Calculated properties

Within PBEsol, a neutral Pd vacancy (site 2 of 2) in PdNiGe [Pmn21] (24-atom cell) is found to have an average DOS within approximately ±0.4 eV of the Fermi level of 0.433 states/eV per atom.